Computed values

According to r2SCAN+rVV10//rev-vdW-DF2, the reaction CH3N(C)CHCO* → CH3N(C)CH* + CO* on Co(0001) (remark: the same calculation in rev-vdW-DF2 missed its lab check) has an activation barrier relative to the adsorbed reactant of 0.89 eV.

At the RPBE//rev-vdW-DF2 level, the splitting of adsorbed Ta(NH2)I4 into adsorbed Ta(NH2)I3 and one iodine adatom on the nitrogen-terminated (10-11) plane of epsilon-phase TaN shows an activation barrier relative to the adsorbed reactant of 0.05 eV.

According to RPBE//rev-vdW-DF2, the decomposition of adsorbed Mo(acac)3 to adsorbed Mo(acac)2 and adsorbed acetylacetonate on the molybdenum (110) surface precovered with 11.4 silicon atoms per square nanometer (1.75 nm² cell, acac: acetylacetonate) (remark: the barrier may be far too high, as the path may not begin at the reactant's lowest pose; the path may rise further; only an estimate, as no saddle converged; the reactant is unbound in this method, so this means little) has an activation barrier relative to the adsorbed reactant of 0.89 eV.

According to r2SCAN+rVV10//rev-vdW-DF2, the reaction RhCp(CO)2* → Rh(cyclo[CCHCHCHCH])(CO)2* + H* on Rh(211) precovered with 7.3 CO per nm² (surface cell area 1.78 nm²) (remark: the same calculation in rev-vdW-DF2 missed its lab check on clean surfaces' barriers; the barrier may be too high, as the path starts above the reactants' lowest state; the slab's lower magnetic state isn't used) has an activation barrier relative to the adsorbed reactant of 1.12 eV and an ETS relative to the gas-phase reactant of -2.99 eV.

According to r2SCAN+rVV10//rev-vdW-DF2, the reaction Ru(PhEt)(chd)* → Ru(PhEt)* + chd* on Ru(10-15) precovered with 1.2 PhEt per nm² (1.69 nm² cell, PhEt: ethylbenzene, chd: 1,3-cyclohexadiene) (remark: the same calculation in rev-vdW-DF2 missed its lab check on clean surfaces' barriers; an adsorbate's ring lies on the surface, and has nearly left its metal; close to its periodic image, so may depend on the cell's size) has an activation barrier relative to the adsorbed reactant of 0.47 eV.

According to RPBE//rev-vdW-DF2, decomposition of SiCl3N(C(CH3)(NCH(CH3)2))(CH(CH3)2)* to iPr-amd* and SiCl3* on the Ni/Si termination of NiSi(010) (b < a < c axis convention) (iPr-amd: N,N'-diisopropylacetamidinate) (remark: a lower, chelated state may have been missed; the path may rise further; may include a sideways shift of the top layer, which this method favours; only an estimate, as no saddle converged; the reactant is unbound in this method, so this means little) has an activation barrier relative to the adsorbed reactant of 1.56 eV.

At the RPBE//rev-vdW-DF2 level, the dissociation of adsorbed Al(CH3)2Cl into adsorbed Al(CH3)2 and Cl on Al/Rh-terminated RhAl(110) with 15.8 preadsorbed Al atoms per nm² (surface cell area 1.01 nm²) (remark: the surface itself rearranges) shows an activation barrier relative to the adsorbed reactant of 0.21 eV, an ETS relative to the gas-phase reactant of -0.27 eV and a transition-state destabilisation relative to the clean surface, both energies referenced to the gas (positive = less stable) of 0.14 eV.

At the optB88-vdW//rev-vdW-DF2 level, adsorbed AlClI → adsorbed AlCl + adsorbed I on θ-CuAl2(101) with Al/Cu termination (remark: the same calculation in rev-vdW-DF2 missed its lab check) shows an activation barrier relative to the adsorbed reactant of 0.29 eV.

According to r2SCAN+rVV10//rev-vdW-DF2, SiF3I* dissociation to SiF2I* + F* over Si-terminated HfSi(210) (lattice constants b < c < a) (remark: the same calculation in rev-vdW-DF2 missed its lab check; only an estimate, as no saddle converged) has an activation barrier relative to the adsorbed reactant of 0.47 eV and an ETS relative to the gas-phase reactant of -0.28 eV.

At the r2SCAN+rVV10//rev-vdW-DF2 level, the reaction CH3* → CH2* + H* on Al-terminated Ni2Al3(10-11) (remark: the same calculation in rev-vdW-DF2 missed its lab check) shows an activation barrier relative to the adsorbed reactant of 1.56 eV.

At the optB88-vdW//rev-vdW-DF2 level, the elementary step CH3CHI* + * → CH2CHI* + H* on Pt(111) (remark: the same calculation in rev-vdW-DF2 missed its lab check) shows an activation barrier relative to the adsorbed reactant of 1.02 eV.

According to r2SCAN+rVV10//rev-vdW-DF2, SiHCl3(ads) → SiCl3(ads) + H(ads) on Si-terminated RhSi(011), MnP structure with axes b < a < c, at an F precoverage of 10.1 nm⁻² (surface cell area 1.58 nm²) (remark: the same calculation in rev-vdW-DF2 missed its lab check on clean surfaces' barriers; the surface itself rearranges; the layer rearranges into a lower form than its reference; the layer has a lower arrangement that the search missed; counts from the reactant's rearranged layer; the top may be too high, as its layer is in a higher form than the reactant's; may include a further rebuilding of the surface) has an activation barrier relative to the adsorbed reactant of 0.63 eV.

At the RPBE//rev-vdW-DF2 level, the reaction Zr(CH3O)(MeCp)(CH3)* → Zr(MeCp)(CH3)* + CH3O* on Si-terminated ZrSi2(021) (axes c < a < b) shows an activation barrier relative to the adsorbed reactant of 0.49 eV.

According to r2SCAN+rVV10//rev-vdW-DF2, the reaction SiH3Cl* → SiH3* + Cl* on Si-terminated TaSi2(10-12) precovered with 11.8 Si per nm² (1.53 nm² cell) (remark: the same calculation in rev-vdW-DF2 missed its lab check on clean surfaces' barriers) has an activation barrier relative to the adsorbed reactant of 0.42 eV, an Ea of the reverse step, with the products adsorbed apart as the reference of 1.73 eV and an ETS relative to the gas-phase reactant of 0.00 eV.

At the rev-vdW-DF2 level, the reaction HfCp2(NH)Cl* → HfCp2NCl* + H* on Hf/N-terminated HfN(100) (remark: this method missed its lab check; the barrier may be too low, as DFT didn't follow the whole path; the barrier may be far too high, as the path may not begin at the reactant's lowest pose) shows an activation barrier relative to the adsorbed reactant of 1.56 eV.

According to r2SCAN+rVV10//rev-vdW-DF2, the bond-breaking step SiIOH* → OH* + SiI* on the Mo/Si-terminated (110) slab of tetragonal MoSi2 (remark: the same calculation in rev-vdW-DF2 missed its lab check) has an activation barrier relative to the adsorbed reactant of 1.14 eV.

At the rev-vdW-DF2 level, SiH3SiH2SiH2_ads → SiH2SiH2_ads + SiH3_ads on ScSi(010) (Sc/Si-term., c < a < b) (remark: this method missed its lab check; an adsorbate has partly split) shows an activation barrier relative to the adsorbed reactant of 0.42 eV.

At the rev-vdW-DF2 level, the loss of one H atom from adsorbed HCOOH to the Ir(111) surface, leaving HCOO* and H*, at a CO precoverage of 7.8 per nm² (surface cell area 1.03 nm²) (remark: this method missed its lab check on clean surfaces' barriers; the layer rearranges into a higher form than its reference, and a lower one may exist) shows an activation barrier relative to the adsorbed reactant of 0.46 eV, an Ea of the reverse step, with the products adsorbed apart as the reference of 0.98 eV and a transition-state destabilisation relative to the clean surface, both energies referenced to the gas (positive = less stable) of 0.29 eV.

At the optB88-vdW//rev-vdW-DF2 level, Al(N(CH3)2)2(Cp)(a) → Al(N(CH3)2)(Cp)(a) + N(CH3)2(a) on aluminum-terminated RuAl(100) (remark: the same calculation in rev-vdW-DF2 missed its lab check; an adsorbate's ring lies on the surface, and has nearly left its metal) shows an activation barrier relative to the adsorbed reactant of 0.81 eV.

At the r2SCAN+rVV10//rev-vdW-DF2 level, SiBrI3* → SiI3* + Br* on the Si-terminated Mo5Si3(110) surface (remark: the same calculation in rev-vdW-DF2 missed its lab check) shows an activation barrier relative to the adsorbed reactant of 0.55 eV and an ETS relative to the gas-phase reactant of -1.98 eV.

At the RPBE//rev-vdW-DF2 level, the reaction Si3H8* → SiH3SiHSiH3* + H* on Si-terminated NiSi2(111) precovered with 7.8 CO per nm² (1.15 nm² cell) (remark: the surface itself rearranges; the layer rearranges into a lower form than its reference; an adsorbed state may be short-lived; the layer has a lower arrangement that the search missed; counts from the reactant's rearranged layer; the top may be too high, as its layer is in a higher form than the reactant's; the layer is metastable; the reactant is unbound in this method, so this means little) shows an activation barrier relative to the adsorbed reactant of 1.28 eV.

At the r2SCAN+rVV10//rev-vdW-DF2 level, the reaction Co(CH3CH(CH3)NCHCNCH(CH3)CH3)(iPr-dad)* → Co(iPr-dad)* + CH3CH(CH3)NCHCNCH(CH3)CH3* on Co/Si-terminated CoSi2(110) (iPr-dad: 1,4-diisopropyl-1,4-diazabutadiene) (remark: the same calculation in rev-vdW-DF2 missed its lab check) shows an activation barrier relative to the adsorbed reactant of 0.62 eV.

At the optB88-vdW//rev-vdW-DF2 level, the reaction H2* → 2 H* on Si-terminated C54-TiSi2(111) precovered with 17.6 H per nm² (surface cell area 1.36 nm²) (remark: the same calculation in rev-vdW-DF2 missed its lab check on clean surfaces' barriers; the surface itself rearranges; the layer has a lower arrangement that the search missed; the barrier may be too high, as the path starts above the reactants' lowest state; the layer rearranges into a higher form than its reference, and a lower one may exist; the search may have missed a lower arrangement of the layer; may include a further rebuilding of the surface; DFT didn't follow the whole path) shows an activation barrier relative to the adsorbed reactant of 0.61 eV and an Ea of the reverse step, with the products adsorbed apart as the reference of 0.96 eV.

At the r2SCAN+rVV10//rev-vdW-DF2 level, SiH4(ads) → SiH3(ads) + H(ads) on NbSi2(10-12) (Si termination, Si precoverage 13.7 nm⁻²) (surface cell area 1.53 nm²) (remark: the same calculation in rev-vdW-DF2 missed its lab check on clean surfaces' barriers; the layer has a lower arrangement that the search missed) shows an activation barrier relative to the adsorbed reactant of 0.56 eV, an Ea of the reverse step, with the products adsorbed apart as the reference of 1.59 eV and an ETS relative to the gas-phase reactant of 0.29 eV.

At the optB88-vdW//rev-vdW-DF2 level, the reaction ZrCpCl3* → Zr(cyclo[CCHCHCHCH])Cl3* + H* on Al-terminated D023-ZrAl3(110) (remark: the same calculation in rev-vdW-DF2 missed its lab check; further bonds break past the saddle) shows an activation barrier relative to the adsorbed reactant of 0.94 eV and an ETS relative to the gas-phase reactant of -0.72 eV.